First-principles data

With RPBE, we obtain for an individual Mo adatom on Cu(111) in the presence of 0.25 ML of coadsorbed S (remark: the same calculation in r2SCAN+rVV10 missed its lab check on metal adatoms; the added element's arrangement is assumed) an adatom adsorption energy E_ads (gas-phase atom as zero, negative if bound) of -4.882 eV.